Computed values

With r²SCAN, we obtain for NiPd2AuAl4 (space group R-3m) a ΔHf of -0.66 eV per atom.

Calculations on rhombohedral Ti₃Fe₈Si (space group R3m) with r²SCAN yield a ΔHf of -0.17 eV per atom.

With r²SCAN, we obtain for tetragonal Sr₁₀Si₆F (space group I4̄2m) a ΔHf of -0.82 eV per atom.

Calculations on orthorhombic La₈CoNiIr₂ (space group Cmmm) with r²SCAN yield a ΔHf of -0.36 eV per atom.

With r2SCAN+rVV10, we obtain for P3N3Cl3F3 (space group Cmc21) a ΔHf of -1.35 eV per atom.

Calculations on hexagonal MnCoAs (space group P6̄2m) with r²SCAN yield a ΔHf of -0.28 eV per atom.

With r²SCAN, we obtain for orthorhombic Sr₂Au₆GeSi (space group Pmmn) a ΔHf of -0.55 eV per atom.

With r²SCAN, we obtain for monoclinic Ca₂W₂N₅ (space group C2/m) a ΔHf of -0.94 eV per atom.

With r2SCAN+rVV10, we obtain for C10H2N4O8Pb3 (space group C2/c) a ΔHf of -0.67 eV per atom.

Calculations on InAl2CrS6 (space group C2/c) with r²SCAN yield a ΔHf of -1.05 eV per atom.

Calculations on tetragonal Ca₂PdPt₄Ge₃ (space group P4̄m2) with r²SCAN yield a ΔHf of -0.79 eV per atom.

With r2SCAN+rVV10, we obtain for triclinic Y₁₀Os₂Br₁₅ (space group P1̄) a ΔHf of -1.70 eV per atom.

Calculations on RaVOF4 (space group Fdd2) with r2SCAN+U yield a ΔHf of -3.47 eV per atom.

With r²SCAN, we obtain for Ba2InSnO6 (space group Fm-3m) a ΔHf of -2.24 eV per atom.

With r²SCAN, we obtain for hexagonal Sc₂CrCo₃ (space group P6₃/mmc) a ΔHf of -0.12 eV per atom.

Calculations on hexagonal Sr₃Rh₄Al₁₂ (space group P6₃/mmc) with r²SCAN yield a ΔHf of -0.69 eV per atom.

Calculations on hexagonal Cs₃OAt (space group P6₃/mmc) with r2SCAN+rVV10 yield a ΔHf of -1.44 eV per atom.

Calculations on orthorhombic CrFeB (space group Ima2) with r²SCAN yield a ΔHf of -0.17 eV per atom.

With r²SCAN, we obtain for monoclinic La₃Zn₃Ga₈ (space group C2/m) a ΔHf of -0.53 eV per atom.

With r²SCAN, we obtain for orthorhombic Er₂Ni₂Pb (space group Cmmm) a ΔHf of -0.56 eV per atom.

With r2SCAN+rVV10, we obtain for C11H10N2O4 (space group P-1) a ΔHf of -0.35 eV per atom.

Calculations on BaNiN3 (space group C2/m) with r²SCAN yield a ΔHf of -0.36 eV per atom.

With r²SCAN, we obtain for Ba3GaAlSi2 (space group Imm2) a ΔHf of -0.51 eV per atom.

With r²SCAN, we obtain for cubic SrCaMg₄ (space group F4̄3m) a ΔHf of -0.11 eV per atom.

Calculations on monoclinic V₉Ir (space group C2/m) with r²SCAN yield a ΔHf of -0.25 eV per atom.

With r²SCAN, we obtain for rhombohedral La₂CuAl₆Si₄ (space group R3̄m) a ΔHf of -0.41 eV per atom.

With r²SCAN, we obtain for monoclinic SrCa₆Ag₂ (space group C2/m) a ΔHf of -0.14 eV per atom.

With r2SCAN+rVV10, we obtain for rhombohedral Hg₃Al₂Se₆ (space group R3) a ΔHf of -0.56 eV per atom.

Calculations on Ca2Mg3Ir2 (space group C2/m) with r²SCAN yield a ΔHf of -0.37 eV per atom.

Calculations on monoclinic CeEuAu₂ (space group P2₁/m) with r²SCAN yield a ΔHf of -0.83 eV per atom.

Calculations on AuBi2Te (space group R-3m) with r2SCAN+rVV10 yield a ΔHf of -0.06 eV per atom.

With r²SCAN, we obtain for Ca3Pd8Pt (space group R-3m) a ΔHf of -0.61 eV per atom.